Calculated properties

Within HSE06, interstitial C near the interface of nitrided SiO2 on 4H-SiC(11-20) (5.3 Å into the amorphous SiO2 from interface 2, bonded to 1 O + 1 Si at charge +2, bonded to 1 O + 2 Si at charge -1) (remark: one site in one model; a metastable level; includes a wider rearrangement of the stack; this method missed its lab check) is found to have a transition level above valence band of 4H-SiC (+2/+1) of 0.45 eV, a transition level below conduction band of 4H-SiC (+2/+1) of 2.68 eV, a transition level above valence band of amorphous SiO2 (+2/+1) of 3.02 eV and a transition level below conduction band of amorphous SiO2 (+2/+1) of 4.45 eV.